| formula | symmetry | system | functional | remark | bulk modulus K [GPa] | lab value |
|---|---|---|---|---|---|---|
| Hf$_{2}$CuZnSi$_{4}$ | P$\bar{4}$m2 | - | PET-OMAD-S (machine-learned potential) | - | 129 | - |
| PbSe | Fm-3m | on the lattice of PbS | DFT-PBEsol | - | 82 | unstrained PbSe (Fm-3m): bulk modulus = 50 GPa |
| FeNi$_{3}$S$_{8}$ | R$\bar{3}$ | - | MACE-MPA-0 (machine-learned potential) | - | 114 | - |
| ZnGaS$_{2}$Cl | P2/m | - | MACE-MPA-0 (machine-learned potential) | - | 43 | - |
| Al$_{2}$Au | Fm$\bar{3}$m | at the lattice parameters of Al$_{2}$Cu | DFT-PBEsol | - | 210 | - |
| AlNO$_{4}$ | I$\bar{4}$ | - | MACE-MPA-0 (machine-learned potential) | - | 66 | - |
| sulvanite-type copper tantalum sulfide | - | - | PET-OMAD-S (machine-learned potential) | - | 42 | - |
| SrAl$_{2}$TiO$_{6}$ | P4/mmm | at the lattice parameters of SrAl$_{2}$HfO$_{6}$ | DFT-PBEsol | - | 186 | - |
| VTi$_{2}$ZrN$_{4}$ | P2/m | - | PET-OMat-S (machine-learned potential) | - | 252 | - |
| ZrWSe2S2 | P3m1 | - | GFN1-xTB (tight binding) | doubtful: it relaxed to a cell whose proportions differ from the given one's by over 8% | 54 | - |
| ordered Sn$_{1.5}$Ge$_{0.5}$C | Imm2 | - | PBE+D3 | - | 82 | - |
| ordered BaZr$_{0.5}$Ti$_{0.5}$O$_{3}$ | Fm$\bar{3}$m | - | DFT-PBEsol | - | 171 | - |
| Tl$_{3}$ClBr$_{2}$ | P$\bar{6}$m2 | - | DFT-PBEsol | - | 22 | - |
| Ga2AlAs3 | Imm2 | - | DFT-PBEsol | - | 70 | - |
| BaZrO$_{2}$I$_{2}$ | P4mm | - | SevenNet-0+D3(BJ) (machine-learned potential) | - | 35 | - |
| ordered Mg$_{0.375}$Zn$_{0.625}$Te | Pm | - | MACE-MPA-0+D3(BJ) (machine-learned potential) | - | 26 | - |
| AuCu$_{4}$Al$_{5}$ | C2/m | - | PET-OMat-S (machine-learned potential) | - | 110 | - |
| trigonal Te | P3121 | - | r²SCAN+rVV10 | - | 24 | bulk modulus = 23.02 GPa (hexagonal) |
| HfTiWN$_{3}$ | P3m1 | - | PET-MAD-S 1.6 (machine-learned potential) | doubtful: it relaxed to a cell whose proportions differ from the given one's by over 8% | 218 | - |
| K$_{2}$TaVO$_{6}$ | Fm$\bar{3}$m | - | MACE-MPA-0 (machine-learned potential) | - | 171 | - |
| BaSrOS | R3m | - | DFT-PBE | - | 54 | - |
| Ge$_{3}$N$_{2}$O$_{3}$ | Cmc2$_{1}$ | - | MACE-MPA-0 (machine-learned potential) | - | 145 | - |
| Sr2RuSnO6 | No. 12 | - | SevenNet-l3i5 (machine-learned potential) | - | 156 | - |
| ordered AgIn$_{0.5}$Al$_{0.5}$O$_{2}$ | P1 | - | SevenNet-l3i5 (machine-learned potential) | - | 126 | - |